DFT results

At the DFT-r2SCAN level, Ba3InN [Pm-3m, cubic] shows an elastic shear modulus of 13 GPa and a Young's modulus E of 34 GPa. At the DFT-r2SCAN level, ordered In1.5Al0.5O3 [R-3, rhombohedral] shows an elastic shear modulus of 78 GPa and a Young's modulus E of 205 GPa. According to DFT-r2SCAN, DyPaO4 [I41/amd] has an elastic shear modulus of 90 GPa and a Young's modulus E of 238 GPa. According to DFT-r2SCAN, ZrAl3-type Pd3Tl [I4/mmm] has an elastic shear modulus of 46 GPa and a Young's modulus E of 126 GPa. According to DFT-r2SCAN, Sr2MgSe2F2 [I4/mmm, tetragonal] has an elastic shear modulus of 36 GPa and a Young's modulus E of 88 GPa. At the DFT-r2SCAN level, ThCuAu8 [Cmcm] shows an elastic shear modulus of 27 GPa and a Young's modulus E of 77 GPa. According to DFT-r2SCAN, Co13Ni16 [I-43m, cubic] has an elastic shear modulus of 65 GPa and a Young's modulus E of 176 GPa. At the r2SCAN+rVV10 level, InTa7Mo2N10 [P-6m2] shows an elastic shear modulus of 192 GPa and a Young's modulus E of 478 GPa. According to DFT-r2SCAN, ScCu14Al [Amm2, orthorhombic] has an elastic shear modulus of 47 GPa and a Young's modulus E of 128 GPa. According to DFT-r2SCAN, Fe2CoNiPt2 [Fdd2, orthorhombic] has an elastic shear modulus of 70 GPa and a Young's modulus E of 189 GPa. According to DFT-r2SCAN, perovskite DyGaO3 has an elastic shear modulus of 95 GPa and a Young's modulus E of 248 GPa. At the DFT-r2SCAN level, In4GeS8 [F-43m, cubic] shows an elastic shear modulus of 14 GPa and a Young's modulus E of 39 GPa. At the DFT-r2SCAN level, Ti2FeCo3Sn2 [Pn-3m, cubic] shows an elastic shear modulus of 93 GPa and a Young's modulus E of 233 GPa. According to DFT-r2SCAN, TaIr7 [P4/mmm, tetragonal] has an elastic shear modulus of 230 GPa and a Young's modulus E of 569 GPa. At the r2SCAN+rVV10 level, Cd4Zn12S15 [I-43m, cubic] shows an elastic shear modulus of 31 GPa and a Young's modulus E of 81 GPa. According to DFT-r2SCAN, Sr3Nb2O7 [I4/mmm, tetragonal] has an elastic shear modulus of 78 GPa and a Young's modulus E of 200 GPa. According to DFT-r2SCAN, Lu7Pt16Cu7BeZn [Imm2] has an elastic shear modulus of 65 GPa and a Young's modulus E of 173 GPa. At the r2SCAN+rVV10 level, K5Pd7Sc5Te19 [P3m1, trigonal] shows an elastic shear modulus of 23 GPa and a Young's modulus E of 60 GPa. According to DFT-r2SCAN, Ir5Si4 [P4/m] has an elastic shear modulus of 81 GPa and a Young's modulus E of 220 GPa. According to DFT-r2SCAN, Ta2OsAu [P4/nmm, tetragonal] has an elastic shear modulus of 85 GPa and a Young's modulus E of 226 GPa. At the DFT-r2SCAN level, Y2PbSnGe2 [Pmmn, orthorhombic] shows an elastic shear modulus of 24 GPa and a Young's modulus E of 65 GPa. At the DFT-PBEsol level, La3NTe [Pnma, orthorhombic] shows an elastic shear modulus of 31 GPa and a Young's modulus E of 79 GPa. According to DFT-PBEsol, Zr3Pd2InN [Fd-3m, cubic] has an elastic shear modulus of 71 GPa and a Young's modulus E of 186 GPa. According to r2SCAN+rVV10, Sc3SbS6 [C2/m, monoclinic] has an elastic shear modulus of 39 GPa and a Young's modulus E of 96 GPa. According to r2SCAN+rVV10, GeS [P4_2/n, tetragonal] has an elastic shear modulus of 14 GPa and a Young's modulus E of 36 GPa. At the DFT-r2SCAN level, Ba2La2Cu13 [R-3m, rhombohedral] shows an elastic shear modulus of 11 GPa and a Young's modulus E of 29 GPa. According to DFT-r2SCAN, ZrGa2Al [I4/mmm, tetragonal] has an elastic shear modulus of 85 GPa and a Young's modulus E of 203 GPa. According to DFT-r2SCAN, NiCd4 [Im-3m, cubic] has an elastic shear modulus of 35 GPa and a Young's modulus E of 90 GPa. According to DFT-r2SCAN, TaNb2N3 [P-6m2] has an elastic shear modulus of 238 GPa and a Young's modulus E of 579 GPa. At the DFT-PBEsol level, KZr2TaON3 [R3m, rhombohedral] shows an elastic shear modulus of 99 GPa and a Young's modulus E of 250 GPa. At the DFT-r2SCAN level, BaLaSc6Au8Ge8 [P3, trigonal] shows an elastic shear modulus of 41 GPa and a Young's modulus E of 107 GPa. According to r2SCAN+rVV10, Ni2Zr25Br48 [R3m, rhombohedral] has an elastic shear modulus of 22 GPa and a Young's modulus E of 54 GPa.